Computed values

| Compound | Symmetry | System | Functional | Remark | Result |
|---|---|---|---|---|---|
| the reaction cyclo[CH2CH2CH2CH2CH2]* → cyclo[CH2CH2CH2CH2CH]* + H* on Co/Si-terminated CoSi(100) | - | - | r²SCAN+rVV10//rev-vdW-DF2 | the same calculation in rev-vdW-DF2 missed its lab check; the slab's lower magnetic state isn't used | transition-state energy relative to the adsorbed reactant 0.68 eV; transition-state energy referenced to the vapour-phase reactant -0.02 eV |
| the gas-phase ion-pair formation e⁻ + GeCl3I → GeCl3⁺ + I⁻ + e⁻ | - | - | ωB97M-V//ωB97X-D3(BJ) | not checked against measurements | thermochemical threshold at 0 K 7.99 eV |
| amorphous In-Ga-Zn-O (In:Ga:Zn = 5:1:6) | - | O atom (bonded to 3 In at 2.05 to 2.14 Å), defect-free, melt-quenched sample 2 | LAK on r²SCAN geometries | such values missed their lab check; a learned potential made the glass | ¹⁷O NMR quadrupolar coupling parameter C_Q 3.19 MHz |
| monoclinic As₂Se₃ | C2/m | interstitial hydrogen (Hᵢ), chemical potentials referenced to the elemental phases | rev-vdW-DF2 with HSE06 band edges | a lower state may be missing; not checked against measurements | formation energy for E_F in the middle of the band gap 0.58 eV; energetically most favorable charge state, Fermi level halfway between VBM and CBM 1 e |